First-principles data

HfSTe, sheet, on the lattice of MoSTe by DFT (PBEsol) → ⟨dNN⟩ 2.609 Å, thickness excluding van der Waals radii 3.740 Å, avg. NN distance at the Hf site (6 neighbors) 2.686 Å
rhombohedral As2RuSn (R3m) by DFT (PBEsol) → DOS within ~0.2 eV of EF 0.601 states/eV per atom, Fermi-surface average of vF 4.740 10⁵ m/s